MgCd2SSe2 in Imm2 by HSE → crystal density 4.532 g/cm³, nearest-neighbor distance averaged over all atoms 2.565 Å, a-axis lattice constant 4.237 Å, cell length b 4.250 Å, length of lattice vector c 17.87 Å, average Cd-site bond length (4 nearest neighbors) 2.627 Å